Computed values

Mo2 S3 Te1 in P3m1 | r2SCAN+rVV10 | formation energy: -0.8 eV/atom
S4 Si1 Zn2 in I4̄2m | DFT (r2SCAN) | highest phonon frequency: 557 cm-1 | highest longitudinal phonon frequency at gamma: 557 cm-1 | mean phonon frequency: 254 cm-1 | Debye temperature of the mean phonon frequency: 487 K | widest phonon gap: 76 cm-1 | zero point energy: 47.2 meV/atom
Mg2 Mn1 O6 Ta1 in P1 | hybrid DFT (HSE06) | electronic permittivity: 4.29 | refractive index: 2.07 | birefringence: 0.132 | reflectance below the gap: 0.122 | electronic polarisability: 13.3 Å³ per formula unit
Ge1 O6 Ta2 in Cc | DFT (r2SCAN) | mean phonon frequency (Ge): 175 cm-1 | mean phonon frequency (Ta): 181 cm-1 | mean phonon frequency (O): 445 cm-1
Nd4Cu2O7 in C2/m, at 300 K | DFT (r2SCAN) | median free path (heat carriers): 5.3 nm | median speed (heat carriers): 2.7 km/s | median lifetime (heat carriers): 2.6 ps
La1 Nb7 O12 in P2₁/c, p-type carriers | r2SCAN + SOC (remark: The undoped crystal's own electrons and holes change the coefficient by 10 μV/K or more up to 10¹⁹ per cm³ at 600 K and up to 10²⁰ at 900 K, and the second set's often at heavier doping and lower temperature too. Those values hang on the gap, and on giving electrons and holes the same relaxation time. r2SCAN usually makes a gap too narrow. In the DFT code and without spin-orbit coupling, HSE06 gives these bands a gap of 1.21 eV) | Seebeck coefficient at 600 K (doping 1e+18 per cm³): 251 μV/K | Seebeck coefficient at 600 K (doping 1e+19 per cm³): 452 μV/K | Seebeck coefficient at 600 K (doping 1e+20 per cm³): 271 μV/K | Seebeck coefficient at 600 K (doping 1e+21 per cm³): 79 μV/K
Ruddlesden–Popper Sr₃Ru₂O₇ in Ccce, absolute temperature 300 K | DFT (r2SCAN) | median free path (heat carriers): 1.7 nm | median speed (heat carriers): 2.2 km/s | median lifetime (heat carriers): 0.85 ps
Al2 Ca1 S2 Se2 in Cccm | DFT (r2SCAN) | vibrational free energy (50 K): 41 meV/atom | vibrational free energy (100 K): 37 meV/atom | vibrational free energy (200 K): 21 meV/atom | vibrational free energy (298 K): -5 meV/atom | vibrational free energy (600 K): -126 meV/atom | vibrational free energy (1000 K): -345 meV/atom
Ba1 P1 Rb1 S4 in Pnma | r2SCAN+rVV10 | mean phonon frequency (Rb): 61 cm-1 | mean phonon frequency (Ba): 86 cm-1 | mean phonon frequency (P): 413 cm-1 | mean phonon frequency (S): 226 cm-1
Ba9 Ge4 O1 in I4/m | HSE06 + SOC | undoped Seebeck coefficient with scattering by density of states (300 K): -635 μV/K | undoped Seebeck coefficient with scattering by density of states (600 K): -299 μV/K | undoped Seebeck coefficient with scattering by density of states (900 K): -200 μV/K
CaSnRuO6 in P-31c, at 300 K | DFT (r2SCAN) (remark: metallic, and in good metals electrons carry most of the heat; the lattice part leaves out scattering by electrons, so may be too high) | lattice thermal conductivity (a): 5.3 W/(m K) | lattice thermal conductivity (b): 5.3 W/(m K) | lattice thermal conductivity (c): 2.8 W/(m K)
Mn2 Se6 Ti1 in C2/m | r2SCAN+rVV10 (remark: has imaginary modes) | most imaginary phonon frequency: -102 cm-1